Computed values

α-PdCl2(110), reaction Pd* + en(g) → Pd(en)* (en = ethylenediamine) at a top Pd atom (originally bonded to 4 Cl), 1.55 nm² cell; HSE06-D3(BJ)//r2SCAN+rVV10 (remark: not checked against measurements); reaction energy of the ligand's uptake -1.39 eV
tetragonal P4mm PbTiO$_{3}$ (001) grown on a SrO-terminated SrRuO$_{3}$(001) bottom electrode and capped with an Al(001) top electrode, in short circuit, 17-cation-plane film with TiO$_{2}$ terminations, cubic-perovskite SrRuO$_{3}$ and fcc Al matched to the film in-plane lattice, sharp interfaces, single domain, P pointing toward the bottom interface; TASK on r2SCAN+rVV10 geometries (remark: not checked against measurements; an electrode reconstructed; carriers spilled into the film in r2SCAN+rVV10, so barriers and fields reflect a pinned band edge, not the interface); out-of-plane electric field in the film (negative if it opposes the polarization) -0.1 MV/cm
clean W(110) surface, band of the antisymmetric deformation of CH3 bonded to Si and W (mixed with the umbrella of CH3 bonded to Si and W; the lower in wavenumber of 2 such; 2 modes per cell) at the reacting site after the step SiMe3(NMe2) → SiMe3* + NMe2*, cell area 1.1 nm²; r2SCAN+rVV10 (remark: such values missed their lab check in r2SCAN+rVV10; the product may have lower forms); harmonic wavenumber (intensity-weighted mean) 1309 cm-1; harmonic wavenumber with D in place of H 942 cm-1
α-cristobalite SiO2(101) with 4.9 single silanols per nm², reaction O-WF5* + N2H4 → O-WF4(NHNH2)* + HF (co-reactant's ligand exchange; following O-H* + WF6 → O-WF5* + HF; the grafted W is bonded to one O of the surface), 1.63 nm² cell; HSE06-D3(BJ)//r2SCAN+rVV10 (remark: r2SCAN+rVV10 missed its lab check on barriers; a higher saddle may lie on the way; a lower path may exist); activation barrier (from the adsorbed state) 1.40 eV; transition-state energy (relative to the separated reactants) 0.46 eV; reverse barrier (from the adsorbed products) 0.43 eV